DFT results

formula & symmetry & case & method & result \\
\hline
CSi7 & R3, #146 & silicon-site phosphorus (site 3 of 3), 1 in 28 & WC & density of states within about 0.4 eV of the Fermi level 0.209 states/eV per atom \\
NaLiCu2O2 & Immm & - & MACE-MPA-0 (machine-learned potential) & highest zone-centre vibration of the computed cell 584.7 cm⁻¹ \\
(010)-oriented LaAsTe surface & Pnma, #62 & 4.1 Å film & r²SCAN & surface energy 0.69 J/m2 \\
(010)-oriented Al4P3As surface & Cm, #8 & 5.9 Å film & PBEsol & electron affinity 5.23 eV \\